{"compound": "Ga₃Al₃P₄Sb₂", "space_group": "Cm", "system": "neutral gallium interstitial, 36 atoms per supercell, pure elements as reference", "method": "HSE06 hybrid DFT", "remark": "doubtful: it includes the strain energy of another functional's geometry", "energy of formation [eV]": 3.28}
{"compound": "ordered In₀.₂₅Ga₀.₇₅P₀.₇₅As₀.₂₅", "space_group": "Pm", "system": "neutral missing gallium atom (site 3 of 3), 32 atoms per supercell, pure elements as reference", "method": "vdW-DF-cx", "remark": "doubtful: it includes the strain energy of another functional's geometry", "energy of formation [eV]": 3.54}
{"compound": "Hf2SnS5Se", "system": "neutral Se-on-S antisite (site 2 of 5) in a sheet, 27-atom cell, from the pure elements", "method": "MS-B86bl", "remark": "doubtful: it includes the strain energy of another functional's geometry", "energy of formation [eV]": 0.13}
{"compound": "SrPdAu₄", "space_group": "P-6m2", "system": "neutral palladium-on-gold antisite defect (8-fold site), 36 atoms per supercell, pure elements as reference", "method": "r2SCAN+rVV10", "energy of formation [eV]": -0.19}
{"compound": "Y₄Pd₃Ge", "space_group": "Pmm2", "system": "neutral missing palladium atom (site 2 of 3), 32 atoms per supercell, pure elements as reference", "method": "DFT (PBEsol)", "energy of formation [eV]": 2.08}
{"compound": "ordered Sc₂CuGa₀.₅Al₀.₅", "space_group": "R-3m", "system": "neutral missing scandium atom (14-fold site), 32 atoms per supercell, pure elements as reference", "method": "DFT (PBEsol)", "energy of formation [eV]": 2.32}
{"compound": "K₃HfTa₂O₉", "space_group": "P-3m1", "system": "neutral missing potassium atom (site 1 of 2), 45 atoms per supercell, pure elements as reference", "method": "HSE06 hybrid DFT", "remark": "doubtful: it includes the strain energy of another functional's geometry", "energy of formation [eV]": 5.42}
{"compound": "YInSe₃", "space_group": "R-3", "system": "neutral missing indium atom, 30 atoms per supercell, pure elements as reference", "method": "DFT (PBEsol)", "remark": "doubtful", "energy of formation [eV]": 4.31}
{"compound": "VMn₂Zn", "space_group": "P4/mmm", "system": "neutral zinc-on-vanadium antisite defect, 32 atoms per supercell, pure elements as reference", "method": "r2SCAN meta-GGA", "remark": "doubtful", "energy of formation [eV]": 0.40}
{"compound": "Sr₂Fe₃O₃S₂", "space_group": "Pbam", "system": "neutral missing oxygen atom (6-fold site), 40 atoms per supercell, pure elements as reference", "method": "DFT-LDA", "remark": "doubtful: it includes the strain energy of another functional's geometry", "energy of formation [eV]": 4.78}
{"compound": "ordered AlAs₀.₅Sb₀.₅", "space_group": "Pm", "system": "neutral aluminum interstitial, 24 atoms per supercell, pure elements as reference", "method": "revTPSS", "remark": "doubtful: it includes the strain energy of another functional's geometry", "energy of formation [eV]": 2.38}
{"compound": "Sr₂IrCu₃Ga₄", "space_group": "P-4m2", "system": "neutral missing copper atom (4-fold site), 30 atoms per supercell, pure elements as reference", "method": "DFT-LDA", "remark": "doubtful: it includes the strain energy of another functional's geometry", "energy of formation [eV]": 0.69}